DFT results

With DD-r2SCAN, we obtain for Fe in an interstitial position (Fe_i) in monoclinic HfO2 (spin magnetic moments of 3 and 2 μB in charge states +1 and 0, respectively) (remark: one vibration describes it poorly; the host also self-traps holes; such values missed their lab check) an emission FWHM at 0 K for hole capture in charge state 0 of 0.40 eV.
Calculations on the Sn-C pair (Sn_Si–C_i) in diamond cubic Si (spin magnetic moments of 0 and 1 μB in charge states 0 and -1, respectively) with r2SCAN (remark: such values missed their lab check) yield an emission FWHM at 0 K for hole capture in charge state -1 of 0.11 eV.